{"formula": "the Al adatom on Al/Ni-terminated CsCl-type NiAl(211)", "case": "ideal cut", "xc": "PBEsol", "remark": "the same calculation in r2SCAN missed its lab check on pure metals' adatoms", "energy barrier to migration parallel to [01-1] [eV]": 1.34, "activation energy for diffusion along [01-1] (formation + migration), stoichiometric crystal at 300 °C [eV]": 1.56, "migration energy perpendicular to [01-1] [eV]": 0.94, "activation energy Q for diffusion transverse to [01-1], formation plus migration, at exact stoichiometry and 300 °C [eV]": 1.16}
{"formula": "Zr", "sg": "P63/mmc", "case": "interstitial Co diffusion", "xc": "r²SCAN", "remark": "not checked against measurements; a lower path may be missing; activation energies built on it missed their lab check", "migration barrier E_m (∥ [001]) [eV]": 0.31, "E_m (3D) [eV]": 0.33}
{"formula": "4H-SiC", "sg": "P63mc", "case": "migration of the O_C–V_C pair, path: the lowest for long-range travel within one plane, charge 0", "xc": "r²SCAN", "remark": "not checked against measurements", "E_mig [eV]": 3.25}
{"formula": "B1 TaC", "case": "migration of the O_C–V_C pair, path: the lowest for long-range travel", "xc": "PBEsol", "remark": "not checked against measurements", "E_mig [eV]": 3.24, "migration volume ΔV_m = ∂E_m/∂P [Å3]": 5.6, "rate of change of the diffusion barrier with equibiaxial tensile strain in the (001) plane, lowest value over orientations [meV/%]": -245, "highest slope of migration energy vs. tensile biaxial strain in the (001) plane among hop orientations [meV/%]": -128, "smallest signed change in migration barrier per unit tensile strain over all orientations, uniaxial stress along [100] [meV/%]": -148, "maximum strain derivative of the migration barrier over orientations, uniaxial stress along [100] (tensile strain positive) [meV/%]": -47}